Computed values

Q: What does DFT-HSE06 give for Pb$_{2}$ZrO$_{2}$Se$_{2}$ [I4/mmm, #139] (+2% uniaxial strain along [110])?
A: The theoretical band gap is 1.78 eV.

Q: What does DFT-PBEsol give for PbBeZnSe$_{3}$ [P3m1, #156]?
A: The theoretical band gap is 0.15 eV.

Q: What does DFT-r2SCAN give for TaVSi2As2 [P4mm] (+2.4% biaxial strain in the (110) plane)?
A: The density of states within about 0.2 eV of the Fermi level is 0.234 states/eV per atom, the energy relative to the unstrained cell is 20.05 meV/atom and the mean in-plane stress, positive in tension is 8.319 GPa.

Task: estimate the DFT-r2SCAN result for Rb$_{2}$AgAuH$_{6}$ [I4/mmm, #139].
Answer: elastic constant C33 31.25 GPa, elastic constant C44 12.75 GPa, Poisson's ratio (Hill average) 0.219, longitudinal speed of sound in a polycrystal 2.515 km/s, transverse speed of sound in a polycrystal 1.509 km/s and elastic Debye temperature 196.8 K

Q: What does EV93 give for AgCdSbS$_{4}$ [I$\bar{4}$, #82] (on the lattice of AgCdPS4)?
A: The mean electron effective mass is 0.41 m_e.

Q: What does DFT-PBEsol give for Rb$_{2}$MgIBr$_{3}$ [Immm, #71] (at 4.5 GPa)?
A: The theoretical band gap is 3.65 eV.

Q: What does DFT-HSE06 give for LaPdAuSn$_{2}$ [P4/nmm, #129] (+1.5% uniaxial strain along [110])?
A: The theoretical band gap is 0.00 eV.

Q: What does HSE06+D3(BJ) give for NiAgBr6 [C2/m]?
A: The density of states within about 0.2 eV of the Fermi level is 0.282 states/eV per atom.